{"formula": "Pb(001) on SrO-ended SrTiO3(001) (cubic perovskite structure)", "xc": "r2SCAN+rVV10 with HSE06 band edges", "Ec − EF at the interface [eV]": 1.50}
{"formula": "interface of ZnₓCd₁₋ₓS (x = 0.5625) with MgS₁₋ₓSeₓ (x = 0.0625) on GaAs(001)", "xc": "HSE06 + SOC", "CBM of MgS₀.₉₃₇₅Se₀.₀₆₂₅ relative to Zn₀.₅₆₂₅Cd₀.₄₃₇₅S [eV]": 0.922, "VBM of Zn₀.₅₆₂₅Cd₀.₄₃₇₅S relative to MgS₀.₉₃₇₅Se₀.₀₆₂₅ [eV]": 0.830, "theoretical bandgap of Zn₀.₅₆₂₅Cd₀.₄₃₇₅S [eV]": 2.596, "theoretical bandgap of MgS₀.₉₃₇₅Se₀.₀₆₂₅ [eV]": 4.348}
{"formula": "LaMg₃(100)/AuSn(0001) interface", "xc": "r2SCAN+rVV10", "work of separation W_sep [J m⁻²]": 2.86, "shortest interatomic distance across the interface [Å]": 2.62, "work function of LaMg₃ minus that of AuSn [eV]": -1.58}
{"formula": "ScGe(111)/GaSe(0001) [P6₃/mmc] interface", "xc": "r2SCAN+rVV10", "shortest interatomic distance across the interface [Å]": 2.89, "interfacial dipole energy [eV]": 0.17}
{"formula": "P42/mnm MoO2(100) on Fdd2 PtF4(100)", "xc": "r2SCAN+rVV10", "remark": "this method failed a lab check: work of separation", "work of separation W_sep [J m⁻²]": 2.55}
{"formula": "Al(111) on BeAl2O4(100) (olivine structure)", "xc": "r2SCAN+rVV10 with HSE06 band edges", "Ec − EF at the interface [eV]": 4.09}
{"formula": "CuAu₃(111)/ε-GaSe(0001) interface", "xc": "r2SCAN+rVV10", "shortest interatomic distance across the interface [Å]": 2.77, "interfacial dipole energy [eV]": 0.90}
{"formula": "GaN(101̄0) with an Au₃In overlayer", "xc": "r2SCAN meta-GGA", "interface energy [J m⁻²]": 1.10}
{"formula": "Si(100) with a Lu₃Si₅ overlayer, with Al segregated at the interface", "xc": "r2SCAN meta-GGA", "interface energy [J m⁻²]": 0.79}
{"formula": "Hf₂Si(101)/Fe₂B(101) interface", "xc": "r2SCAN+rVV10", "work of separation W_sep [J m⁻²]": 3.76, "shortest interatomic distance across the interface [Å]": 2.27, "work function of Hf₂Si minus that of Fe₂B [eV]": -0.76}
{"formula": "MoSi₂(001)/GaP(110) interface", "xc": "r2SCAN+rVV10", "remark": "this method failed a lab check: work of separation", "work of separation W_sep [J m⁻²]": 1.68}
{"formula": "CdSiAs₂(101) deposited on ZnGeAs₂(101), lattice match 2", "xc": "r2SCAN+rVV10 with dielectric-dependent hybrid r2SCAN band edges", "remark": "not checked against measurements", "VBM of CdSiAs₂ relative to ZnGeAs₂ [eV]": -0.29, "CBM of CdSiAs₂ relative to ZnGeAs₂ [eV]": 0.27}